Simulation summary

Crystal; System; expt.; Theory; Calculated band gap [eV]
c-BN; +0.5% biaxial strain in the (111) plane; unstrained BN (cubic, F-43m): band gap 6.2 eV (indirect); r²SCAN; 4.95